According to SevenNet-0 (machine-learned potential), SrHfPt (P4/nmm, no. 129) (remark: doubtful: it relaxed to a cell whose proportions differ from the given one's by over 8%) has a Hill-averaged shear modulus GH of 12.09 GPa, an E_Hill of 32.94 GPa, an elastic tensor component C11 of 62.96 GPa, an elastic tensor component C12 of 39.00 GPa, an elastic tensor component C13 of 33.06 GPa and an elastic tensor component C33 of 39.58 GPa.
At the vdW-DF-cx level, Ti2HgCl4 (C2/m, no. 12) shows a Hill-averaged shear modulus GH of 18.01 GPa, an E_Hill of 45.07 GPa and a Poisson's ratio (Hill) of 0.252.
According to MACE-MPA-0 (machine-learned potential), RuSn5Pb3 (P-62m, no. 189) has a Hill-averaged shear modulus GH of 13.53 GPa, an E_Hill of 37.50 GPa, an elastic tensor component C11 of 67.98 GPa, an elastic tensor component C12 of 48.99 GPa, an elastic tensor component C13 of 47.11 GPa and an elastic tensor component C33 of 69.50 GPa.
At the SevenNet-l3i5 (machine-learned potential) level, Ga4AlN2AsP2 (Pm, no. 6) shows a Hill-averaged shear modulus GH of 32.80 GPa, an E_Hill of 87.48 GPa, a largest normal-mode wavenumber at the simulation cell's Brillouin-zone center of 605.8 cm-1, a mixing energy relative to Ga4AlN2P3 and Ga4AlN2As3 in the R3m structure of 4.810 meV/atom, a Poisson's ratio (Hill) of 0.334 and an estimated Vickers hardness (empirical correlation) of 4.953 GPa.
According to SevenNet-l3i5 (machine-learned potential), TiIrPdCu (F-43m, no. 216) has a Hill-averaged shear modulus GH of 30.06 GPa, an E_Hill of 85.44 GPa, an elastic tensor component C11 of 192.9 GPa, an elastic tensor component C12 of 174.1 GPa, an elastic tensor component C44 of 61.99 GPa and a Poisson's ratio (Hill) of 0.421.
According to MACE-MPA-0 (machine-learned potential), Fe5S4 (I4/m, no. 87) has a Hill-averaged shear modulus GH of 45.52 GPa, an E_Hill of 114.4 GPa, an elastic tensor component C11 of 107.7 GPa, an elastic tensor component C12 of 56.27 GPa, an elastic tensor component C13 of 57.67 GPa and an elastic tensor component C33 of 154.7 GPa.
At the PET-OMat-S (machine-learned potential) level, Ba2Zn3HgAl2Ge2 (C2) shows a Hill-averaged shear modulus GH of 28.46 GPa, an E_Hill of 70.93 GPa, a largest normal-mode wavenumber at the simulation cell's Brillouin-zone center of 237.4 cm-1, a mixing energy relative to BaZn2AlGe and BaHg2AlGe in the Imm2 structure of -16.67 meV/atom, a Poisson's ratio (Hill) of 0.246 and a polycrystalline longitudinal sound velocity of 3.695 km/s.
According to PET-OMAD-S (machine-learned potential), CuSn4 (Ccce, no. 68) has a Hill-averaged shear modulus GH of 11.28 GPa, an E_Hill of 31.71 GPa, a largest normal-mode wavenumber at the simulation cell's Brillouin-zone center of 159.0 cm-1, a Poisson's ratio (Hill) of 0.406, a polycrystalline longitudinal sound velocity of 3.041 km/s and a vt (polycrystal) of 1.212 km/s.
At the Stillinger-Weber (force field) level, CdHg2Zn2S5 (Cm) shows a Hill-averaged shear modulus GH of 27.28 GPa, an E_Hill of 72.80 GPa, a largest normal-mode wavenumber at the simulation cell's Brillouin-zone center of 442.4 cm-1, a mixing energy relative to Hg3Zn2S5 and Cd3Zn2S5 in the Cm structure of -0.422 meV/atom, a Poisson's ratio (Hill) of 0.334 and a polycrystalline longitudinal sound velocity of 4.325 km/s.
At the PET-MAD-S 1.6 (machine-learned potential) level, HfZr3Pd4Cu4In4 (P-43m, no. 215) shows a Hill-averaged shear modulus GH of 48.74 GPa, an E_Hill of 129.9 GPa, a largest normal-mode wavenumber at the simulation cell's Brillouin-zone center of 202.2 cm-1, a mixing energy relative to ZrPdCuIn and HfPdCuIn in the F-43m structure of -1.049 meV/atom, a Poisson's ratio (Hill) of 0.332 and a polycrystalline longitudinal sound velocity of 4.472 km/s.
According to MACE-MPA-0 (machine-learned potential), Na3Li3Zn2NiO6 (P31m, no. 157) has a Hill-averaged shear modulus GH of 39.93 GPa, an E_Hill of 100.7 GPa, a largest normal-mode wavenumber at the simulation cell's Brillouin-zone center of 514.1 cm-1, a mixing energy relative to NaLiZnO2 and NaLiNiO2 in the P3m1 structure of 3.278 meV/atom, a Poisson's ratio (Hill) of 0.261 and a polycrystalline longitudinal sound velocity of 5.771 km/s.
At the PET-OMat-S (machine-learned potential) level, Y3SnTe2 (Immm, no. 71) shows a Hill-averaged shear modulus GH of 29.41 GPa, an E_Hill of 75.32 GPa and a Poisson's ratio (Hill) of 0.281.
According to PET-OMat-S (machine-learned potential), TiTaNbRh (P4mm, no. 99) has a Hill-averaged shear modulus GH of 52.40 GPa, an E_Hill of 143.2 GPa, an elastic tensor component C11 of 224.4 GPa, an elastic tensor component C12 of 181.1 GPa, an elastic tensor component C13 of 137.2 GPa and an elastic tensor component C33 of 248.5 GPa.
At the PET-OMat-S (machine-learned potential) level, Ca3PdNi (P21/m) shows a Hill-averaged shear modulus GH of 14.07 GPa, an E_Hill of 37.52 GPa, a Poisson's ratio (Hill) of 0.333, a polycrystalline longitudinal sound velocity of 3.875 km/s, a vt (polycrystal) of 1.939 km/s and a Debye temperature from elastic wave velocities of 220.6 K.
At the PET-MAD-S 1.6 (machine-learned potential) level, Ti4Al3 (P63/m, no. 176) shows a Hill-averaged shear modulus GH of 60.77 GPa, an E_Hill of 151.2 GPa, an elastic tensor component C11 of 177.7 GPa, an elastic tensor component C12 of 61.74 GPa, an elastic tensor component C13 of 53.90 GPa and an elastic tensor component C33 of 191.4 GPa.
According to SevenNet-l3i5 (machine-learned potential), RhNiCu2 (C2/m, no. 12) has a Hill-averaged shear modulus GH of 59.98 GPa, an E_Hill of 162.3 GPa, a Poisson's ratio (Hill) of 0.353, a polycrystalline longitudinal sound velocity of 5.215 km/s, a vt (polycrystal) of 2.483 km/s and a Debye temperature from elastic wave velocities of 360.0 K.
According to DFT (PBEsol), BiAsS3 (Pnma) has a Hill-averaged shear modulus GH of 13.48 GPa, an E_Hill of 35.58 GPa, a Poisson's ratio (Hill) of 0.320, a polycrystalline longitudinal sound velocity of 3.018 km/s and a vt (polycrystal) of 1.553 km/s.
According to PET-MAD-S 1.6 (machine-learned potential), Ba6ZnIn3Ge4 (C2, no. 5) has a Hill-averaged shear modulus GH of 20.38 GPa, an E_Hill of 51.01 GPa, a largest normal-mode wavenumber at the simulation cell's Brillouin-zone center of 185.0 cm-1, a mixing energy relative to Ba3Zn2Ge2 and Ba3In2Ge2 in the Immm structure of -7.043 meV/atom, a Poisson's ratio (Hill) of 0.252 and a polycrystalline longitudinal sound velocity of 3.370 km/s.
At the MACE-MPA-0 (machine-learned potential) level, CsCaSbBr6 (P312) shows a Hill-averaged shear modulus GH of 3.97 GPa, an E_Hill of 10.46 GPa, an elastic tensor component C11 of 18.71 GPa, an elastic tensor component C12 of 9.04 GPa, an elastic tensor component C13 of 6.15 GPa and an elastic tensor component C33 of 10.89 GPa.
At the MACE-MPA-0 (machine-learned potential) level, Pd2NiAu (R-3m, no. 166) shows a Hill-averaged shear modulus GH of 45.77 GPa, an E_Hill of 125.0 GPa, an elastic tensor component C11 of 227.5 GPa, an elastic tensor component C12 of 121.2 GPa, an elastic tensor component C13 of 111.3 GPa and an elastic tensor component C33 of 247.0 GPa.
At the SevenNet-l3i5 (machine-learned potential) level, K2Na2Ag2SbBi (Pm, no. 6) shows a Hill-averaged shear modulus GH of 5.56 GPa, an E_Hill of 15.06 GPa, a largest normal-mode wavenumber at the simulation cell's Brillouin-zone center of 183.4 cm-1, a mixing energy relative to Na4Ag2SbBi and K4Ag2SbBi in the Amm2 structure of 25.17 meV/atom, a Poisson's ratio (Hill) of 0.356 and a polycrystalline longitudinal sound velocity of 2.386 km/s.
At the DFT (r2SCAN) level, CsY2Br7 (Cmmm, no. 65) shows a Hill-averaged shear modulus GH of 13.91 GPa, an E_Hill of 35.89 GPa, a Poisson's ratio (Hill) of 0.290, a polycrystalline longitudinal sound velocity of 3.441 km/s, a vt (polycrystal) of 1.872 km/s and a Debye temperature from elastic wave velocities of 187.6 K.
At the PET-MAD-S 1.6 (machine-learned potential) level, Au4Pd3 (Immm, no. 71) shows a Hill-averaged shear modulus GH of 35.67 GPa, an E_Hill of 98.30 GPa, a largest normal-mode wavenumber at the simulation cell's Brillouin-zone center of 171.6 cm-1, a Poisson's ratio (Hill) of 0.378, a polycrystalline longitudinal sound velocity of 3.382 km/s and a vt (polycrystal) of 1.498 km/s.
According to MACE-MPA-0 (machine-learned potential), Ca4SeTe3 (Cmmm) has a Hill-averaged shear modulus GH of 26.46 GPa, an E_Hill of 64.36 GPa and a Poisson's ratio (Hill) of 0.216.